Task: estimate the LAK result for potassium ferrate(V) (space group I4/mmm).
Answer: magnetic moment per atom 0.62 μ_B/atom